Computed values

crystal, space group, theory, result
orthorhombic MnPd14Ge, Amm2, r2SCAN, germanium 4p occupation number per atom 2.7; occupied Ge 4p band center relative to the Fermi level -4.41 eV
tetragonal NbAuAl, I4mm, r2SCAN, niobium 4d occupation number per atom 4.4; occupied Nb 4d band center relative to the Fermi level -2.36 eV; gold 5d occupation number per atom 9.6; occupied Au 5d band center relative to the Fermi level -5.84 eV; aluminum 3p occupation number per atom 2.3; occupied Al 3p band center relative to the Fermi level -4.32 eV
monoclinic Cu4NiGe2S7, C2, r2SCAN, copper 3d occupation number per atom 9.7; occupied Cu 3d band center relative to the Fermi level -2.33 eV; nickel 3d occupation number per atom 8.6; occupied Ni 3d band center relative to the Fermi level -2.82 eV; germanium 4s occupation number per atom 1.3; occupied Ge 4s band center relative to the Fermi level -10.92 eV
orthorhombic FeNi3Pt2, Fmmm, r2SCAN, iron 3d occupation number per atom 6.5; occupied Fe 3d band center relative to the Fermi level -3.61 eV; nickel 3d occupation number per atom 8.8; occupied Ni 3d band center relative to the Fermi level -2.10 eV; platinum 5d occupation number per atom 9.1; occupied Pt 5d band center relative to the Fermi level -3.80 eV
orthorhombic Ta4Ir5Ga, Pmmm, r2SCAN, tantalum 5d occupation number per atom 3.9; occupied Ta 5d band center relative to the Fermi level -3.14 eV; iridium 5d occupation number per atom 7.9; occupied Ir 5d band center relative to the Fermi level -3.46 eV; gallium 4s occupation number per atom 1.1; occupied Ga 4s band center relative to the Fermi level -7.84 eV
orthorhombic Rh2PtBi4, Fdd2, r2SCAN, rhodium 4d occupation number per atom 8.5; occupied Rh 4d band center relative to the Fermi level -2.44 eV; platinum 5d occupation number per atom 9.0; occupied Pt 5d band center relative to the Fermi level -3.63 eV; bismuth 6s occupation number per atom 1.8; occupied Bi 6s band center relative to the Fermi level -11.25 eV
MoNiPd, Imm2, r2SCAN, molybdenum 4d occupation number per atom 5.2; occupied Mo 4d band center relative to the Fermi level -2.94 eV; nickel 3d occupation number per atom 8.8; occupied Ni 3d band center relative to the Fermi level -1.96 eV; palladium 4d occupation number per atom 9.1; occupied Pd 4d band center relative to the Fermi level -4.05 eV
tetragonal Y4RuAu3, P4/mmm, r2SCAN, yttrium 4d occupation number per atom 2.1; occupied Y 4d band center relative to the Fermi level -2.46 eV; ruthenium 4d occupation number per atom 7.5; occupied Ru 4d band center relative to the Fermi level -1.76 eV; gold 5d occupation number per atom 9.6; occupied Au 5d band center relative to the Fermi level -5.11 eV
hexagonal YbPtIn, P-62m, r2SCAN, indium 5s occupation number per atom 1.0; occupied In 5s band center relative to the Fermi level -5.97 eV; indium 5p occupation number per atom 2.0; occupied In 5p band center relative to the Fermi level -2.98 eV
wurtzite GaSb, P63mc, r²SCAN+rVV10, gallium 4s occupation number per atom 1.1; centroid of the occupied Ga 4s PDOS (E_VBM = 0) -7.17 eV; gallium 4p occupation number per atom 2.0; antimony 5s occupation number per atom 1.4; centroid of the occupied Sb 5s PDOS (E_VBM = 0) -9.83 eV; antimony 5p occupation number per atom 3.4
triclinic Ag3AuTe2, P-1, r²SCAN+rVV10, silver 4d occupation number per atom 9.9; occupied Ag 4d band center relative to the Fermi level -4.22 eV; gold 5d occupation number per atom 9.7; occupied Au 5d band center relative to the Fermi level -4.32 eV; tellurium 5s occupation number per atom 1.9; occupied Te 5s band center relative to the Fermi level -11.31 eV
monoclinic CaAg2PuCl8, P2/m, r²SCAN+U, silver 4d occupation number per atom 9.9; centroid of the occupied Ag 4d PDOS (E_VBM = 0) -1.85 eV; plutonium 6d occupation number per atom 2.1; plutonium 5f occupation number per atom 4.9; centroid of the occupied Pu 5f PDOS (E_VBM = 0) -2.47 eV; chlorine 3p occupation number per atom 5.5
Sr2CuPuS5, Cmc21, r2SCAN, copper 3d occupation number per atom 9.5; centroid of the occupied Cu 3d PDOS (E_VBM = 0) -2.51 eV; plutonium 6d occupation number per atom 2.5; plutonium 5f occupation number per atom 5.1; centroid of the occupied Pu 5f PDOS (E_VBM = 0) -1.38 eV; sulfur 3p occupation number per atom 4.9
tetragonal NiRhAl2, P4/mmm, r2SCAN, nickel 3d occupation number per atom 9.0; occupied Ni 3d band center relative to the Fermi level -2.32 eV; rhodium 4d occupation number per atom 8.5; occupied Rh 4d band center relative to the Fermi level -3.61 eV; aluminum 3p occupation number per atom 2.2; occupied Al 3p band center relative to the Fermi level -4.64 eV
rhombohedral EuSc(BO3)2, R-3, r2SCAN, europium 5d occupation number per atom 1.0; centroid of the occupied Eu 5d PDOS (E_VBM = 0) -3.42 eV; europium 4f occupation number per atom 6.2; centroid of the occupied Eu 4f PDOS (E_VBM = 0) -1.09 eV; scandium 3d occupation number per atom 1.1; centroid of the occupied Sc 3d PDOS (E_VBM = 0) -3.36 eV
trigonal Sr2CuZnO2Se2, P3m1, r2SCAN, selenium 4p occupation number per atom 5.1; occupied Se 4p band center relative to the Fermi level -2.54 eV
orthorhombic La4InBiO, Cmcm, r²SCAN+rVV10, indium 5p occupation number per atom 2.3; occupied In 5p band center relative to the Fermi level -1.08 eV; bismuth 6s occupation number per atom 1.6; occupied Bi 6s band center relative to the Fermi level -10.88 eV; bismuth 6p occupation number per atom 3.7; occupied Bi 6p band center relative to the Fermi level -2.45 eV
rhombohedral KCd2AtO6, R3, r2SCAN, oxygen 2p occupation number per atom 5.0; centroid of the occupied O 2p PDOS (E_VBM = 0) -1.89 eV
hexagonal Sc4CuC2S, P-6m2, r2SCAN, sulfur 3p occupation number per atom 4.8; occupied S 3p band center relative to the Fermi level -4.23 eV
C12H17ClN4O, P-1, r²SCAN+rVV10, carbon 2p occupation number per atom 2.7; centroid of the occupied C 2p PDOS (E_VBM = 0) -5.04 eV; hydrogen 1s occupation number per atom 0.7; centroid of the occupied H 1s PDOS (E_VBM = 0) -5.16 eV; oxygen 2p occupation number per atom 4.6; centroid of the occupied O 2p PDOS (E_VBM = 0) -3.28 eV
monoclinic C26H26F2O2Ti, C2, r²SCAN+rVV10, oxygen 2p occupation number per atom 4.2; centroid of the occupied O 2p PDOS (E_VBM = 0) -4.57 eV; fluorine 2p occupation number per atom 5.5; centroid of the occupied F 2p PDOS (E_VBM = 0) -4.20 eV
tetragonal HoFe2Ge2, I4/mmm, r2SCAN, germanium 4p occupation number per atom 3.2; occupied Ge 4p band center relative to the Fermi level -3.48 eV
trigonal LiGaSiF6, P312, r2SCAN, gallium 4s occupation number per atom 1.9; centroid of the occupied Ga 4s PDOS (E_VBM = 0) -1.04 eV; gallium 4p occupation number per atom 0.3; centroid of the occupied Ga 4p PDOS (E_VBM = 0) -4.39 eV; silicon 3p occupation number per atom 0.7; centroid of the occupied Si 3p PDOS (E_VBM = 0) -6.10 eV
rhombohedral Ag8TeBr6, R-3, r²SCAN+rVV10, silver 4d occupation number per atom 9.9; centroid of the occupied Ag 4d PDOS (E_VBM = 0) -3.27 eV; tellurium 5s occupation number per atom 1.8; centroid of the occupied Te 5s PDOS (E_VBM = 0) -11.18 eV; tellurium 5p occupation number per atom 4.8; centroid of the occupied Te 5p PDOS (E_VBM = 0) -2.53 eV